- orthorhombic ScCoSb (space group Pnma, No. 62): r2SCAN magnetization M 0.33 Bohr magnetons per atom
- monoclinic NaPt₂AlO₆ (space group C2/m, No. 12): r2SCAN+rVV10 magnetization M 0.00 Bohr magnetons per atom
- orthorhombic Cs₂PbTa₂O₇ (space group Fmm2, No. 42): r2SCAN magnetization M 0.00 Bohr magnetons per atom
- trigonal ordered KTe₀.₅Se₁.₅ (space group P3̄, No. 147): r2SCAN+rVV10 magnetization M 0.00 Bohr magnetons per atom
- tetragonal CaTi₂O₄ (space group I4₁22, No. 98): r2SCAN (remark: the magnetic order is undecided) magnetization M 0.00 Bohr magnetons per atom
- rhombohedral K₆Si₂O₇ (space group R3̄, No. 148): PBEsol magnetization M 0.00 Bohr magnetons per atom
- monoclinic Na₃SrNbO₅ (space group C2/m, No. 12): r2SCAN+rVV10 magnetization M 0.00 Bohr magnetons per atom
- LaB4C2 (space group I4/mmm): r2SCAN magnetization M 0.00 Bohr magnetons per atom
- orthorhombic strontium pyrotantalate (space group Cmcm, No. 63): r2SCANh magnetization M 0.00 Bohr magnetons per atom
- hexagonal TiFeP (space group P6̄2m, No. 189): r2SCAN magnetization M 0.00 Bohr magnetons per atom
- orthorhombic Cs₆Cu₃Cl₁₀ (space group Fmmm, No. 69): r2SCAN+rVV10 (remark: the magnetic order is undecided) magnetization M 0.05 Bohr magnetons per atom
- triclinic scandium thiophosphate (space group P1̄, No. 2): r2SCAN+rVV10 magnetization M 0.00 Bohr magnetons per atom